According to r2SCAN+U fit to orders, mean field, F6 Na1 V2 [P312] has a mean-field T_C from exchange constants fitted to the energies of magnetic configurations of 117 K.
At the r2SCAN meta-GGA level, Hf1 In1 Rh1 [F-43m] shows a mass density of 10.41 g/cc, an energy above the lowest-energy combination of other phases of 217 meV per atom, a cohesive energy E_c of 5.24 eV atom⁻¹ and a DOS at E_F of 1.44 per eV per atom.
At the r2SCAN+rVV10 level, SrNiSi [P4/nmm] shows an enthalpy of formation of -0.51 eV atom⁻¹.
According to r2SCAN meta-GGA, Al1 Li1 O4 Si1 [I-4] has a mass density of 2.60 g/cc, an energy above the lowest-energy combination of other phases of 49 meV per atom and a cohesive energy E_c of 6.02 eV atom⁻¹. As measured, Al1 Li1 O4 Si1 (α-eucryptite) has a density of 2.67 g/cm³.
According to r2SCAN+U, Mg1 Mn1 O6 Re1 Tc1 [P1] has an atomic volume of 10.9 Å3/atom.
According to r2SCAN+rVV10, Cs1 K1 Te3 [Cmc21] has a mass density of 4.46 g/cc, an energy above the lowest-energy combination of other phases of 29 meV per atom and a cohesive energy E_c of 2.70 eV atom⁻¹.
According to r2SCAN meta-GGA, C4 Ta3 W2 [R-3m] (spin polarization neglected) has a shear modulus G of 186 GPa and a Young's modulus (Y) of 471 GPa.
At the r2SCAN+U level, BeFe2O4 [Fd-3m] shows a maximum local magnetic moment of 3.99 μ_B, a magnetization of 1.78 T and an energy of the lowest non-ferromagnetic order relative to the ferromagnetic state of 4 meV per magnetic atom.